Computed values

Compound, Symmetry, System, Theory, Remark, Quadrupole coupling eQVzz/h of ⁵⁹Co [MHz]
monoclinic HfO2, P21/c, "Co on Hf's site, charge +1, spin 1, about C1 symmetry, nucleus: Co with 6 O at 1.83 to 2.06 Å, part of the defect and with the most spin", PBEsol on HSE06 geometries, "not checked against measurements; a lower, rearranged state exists; the ground state is unsure; another electronic state than HSE06's", -51.9